Computed values

r²SCAN+rVV10 predicts that CsScTeSe in R3m, #160 has a NN Sc–Se separation of 2.77 angstrom, a NN Sc–Te separation of 2.93 angstrom and a NN Cs–Se separation of 3.54 angstrom. r2SCAN gives rhombohedral Sr3Th3PuN8 in R-3m, no. 166 a NN Pu–N separation of 2.20 angstrom, a NN Th–N separation of 2.47 angstrom and a NN Sr–N separation of 2.73 angstrom. r2SCAN gives CsTl(SO4)2 in R-3 a NN S–O separation of 1.45 angstrom, a NN Tl–O separation of 2.25 angstrom and a NN Cs–O separation of 3.12 angstrom. r²SCAN+rVV10 gives SrZnAsBr in R-3m, #166 a NN Zn–As separation of 2.56 angstrom and a NN Sr–Br separation of 3.00 angstrom. r2SCAN predicts that Ca<sub>4</sub>Au<sub>3</sub>Sb in I4/mmm, #139 has a NN Ca–Au separation of 3.11 angstrom and a NN Ca–Sb separation of 3.21 angstrom. r2SCAN gives NbMn2Pt9 in P4/mmm a NN Mn–Pt separation of 2.74 angstrom, a NN Nb–Pt separation of 2.77 angstrom and a nearest-neighbour Pt–Pt distance of 2.77 angstrom. r²SCAN+rVV10 gives C<sub>15</sub>H<sub>11</sub>N<sub>3</sub>O<sub>6</sub> in P-1, #2 a NN H–O separation of 1.02 angstrom, a NN H–N separation of 1.04 angstrom, a NN C–H separation of 1.08 angstrom, a NN C–O separation of 1.22 angstrom, a NN O–N separation of 1.22 angstrom and a NN C–N separation of 1.33 angstrom. r²SCAN+rVV10 predicts that MnAu<sub>3</sub>Te<sub>4</sub> in P-43m, #215 has a NN Au–Te separation of 2.70 angstrom and a NN Mn–Te separation of 2.89 angstrom. r²SCAN+rVV10 gives LaAg<sub>2</sub>Cl<sub>5</sub> in C2/c, #15 a NN Ag–Cl separation of 2.60 angstrom and a NN La–Cl separation of 2.76 angstrom. r2SCAN gives Ba<sub>8</sub>RhPdAg<sub>2</sub> in P2/m, #10 a NN Ba–Rh separation of 3.04 angstrom, a NN Ba–Pd separation of 3.16 angstrom and a NN Ba–Ag separation of 3.34 angstrom. r²SCAN+rVV10 predicts that Rb<sub>5</sub>PTe in P4/mmm, #123 has a NN Rb–P separation of 3.38 angstrom, a nearest-neighbour Rb–Rb distance of 3.62 angstrom and a NN Rb–Te separation of 3.87 angstrom. r2SCAN predicts that NdMgNi4 in F-43m has a nearest-neighbour Ni–Ni distance of 2.45 angstrom, a NN Mg–Ni separation of 2.91 angstrom and a NN Nd–Ni separation of 2.92 angstrom. r2SCAN gives Pd<sub>2</sub>Ga in P6<sub>3</sub>/mmc, #194 a NN Pd–Ga separation of 2.48 angstrom and a nearest-neighbour Pd–Pd distance of 2.76 angstrom. r2SCAN predicts that Tc3NiP4 in Pm has a NN Ni–P separation of 2.28 angstrom and a NN Tc–P separation of 2.32 angstrom. r²SCAN+rVV10 gives RbKNp<sub>2</sub>Cl<sub>8</sub> in P-1, #2 a NN Np–Cl separation of 2.70 angstrom, a NN K–Cl separation of 3.02 angstrom and a NN Rb–Cl separation of 3.24 angstrom. r2SCAN predicts that ordered La<sub>7</sub>In<sub>0.5</sub>Al<sub>0.5</sub> in P4/mmm, #123 has a NN La–Al separation of 3.57 angstrom, a nearest-neighbour La–La distance of 3.59 angstrom and a NN La–In separation of 3.62 angstrom. r²SCAN+rVV10 gives C6H15N3O7 in P21 a NN H–N separation of 1.02 angstrom, a NN C–H separation of 1.09 angstrom, a NN H–O separation of 1.09 angstrom, a NN C–O separation of 1.23 angstrom and a NN O–N separation of 1.24 angstrom. r²SCAN+U gives V4OF11 in C2 a NN V–O separation of 1.76 angstrom and a NN V–F separation of 1.92 angstrom. r2SCAN predicts that Pd<sub>2</sub>P in Fm-3m, #225 has a NN Pd–P separation of 2.46 angstrom. r²SCAN+U gives TbYCr<sub>2</sub>O<sub>8</sub> in F222, #22 a NN Cr–O separation of 1.69 angstrom, a NN Tb–O separation of 2.31 angstrom and a NN Y–O separation of 2.31 angstrom. r2SCAN predicts that BaCuSn<sub>2</sub> in Cmcm, #63 has a NN Cu–Sn separation of 2.65 angstrom and a NN Ba–Sn separation of 3.60 angstrom. r²SCAN+rVV10 gives Y<sub>8</sub>GeTe<sub>3</sub>S<sub>3</sub> in R-3m, #166 a NN Y–S separation of 2.73 angstrom, a NN Y–Ge separation of 2.83 angstrom and a NN Y–Te separation of 3.07 angstrom. r2SCAN gives NbMnAl2 in P4/mmm a NN Mn–Al separation of 2.68 angstrom and a nearest-neighbour Nb–Nb distance of 2.78 angstrom. r2SCAN predicts that Gd7Pd3 in P63mc has a NN Gd–Pd separation of 2.89 angstrom. r2SCAN predicts that Rh<sub>4</sub>Pt<sub>3</sub> in Imm2, #44 has a nearest-neighbour Rh–Rh distance of 2.63 angstrom, a NN Rh–Pt separation of 2.70 angstrom and a nearest-neighbour Pt–Pt distance of 2.73 angstrom. r2SCAN predicts that Ba2Pt3AuGe4 in P-4m2 has a NN Pt–Ge separation of 2.57 angstrom, a NN Au–Ge separation of 2.63 angstrom and a NN Ba–Ge separation of 3.39 angstrom. r2SCAN gives Sc3O2F5 in Pnma a NN Sc–F separation of 2.05 angstrom and a NN Sc–O separation of 2.05 angstrom. r2SCAN predicts that Sc3CuZn2 in P4/mmm has a NN Sc–Cu separation of 2.82 angstrom and a NN Sc–Zn separation of 2.87 angstrom. r2SCAN predicts that PtAg<sub>3</sub>Au<sub>12</sub> in P4/mmm, #123 has a nearest-neighbour Au–Au distance of 2.87 angstrom, a NN Pt–Au separation of 2.87 angstrom and a NN Ag–Au separation of 2.90 angstrom. r2SCAN gives NaBi<sub>6</sub>O<sub>4</sub>(AsO<sub>4</sub>)<sub>4</sub> in P-1, #2 a NN As–O separation of 1.68 angstrom, a NN Bi–O separation of 2.09 angstrom and a NN Na–O separation of 2.34 angstrom. r2SCAN gives Ba<sub>4</sub>Sc<sub>3</sub>UO<sub>12</sub> in Im-3m, #229 a NN U–O separation of 2.06 angstrom, a NN Sc–O separation of 2.10 angstrom and a NN Ba–O separation of 2.97 angstrom. r2SCAN gives La2ZrPd3Ge4 in P-4m2 a NN Pd–Ge separation of 2.53 angstrom, a NN Zr–Ge separation of 2.71 angstrom and a NN La–Pd separation of 3.30 angstrom.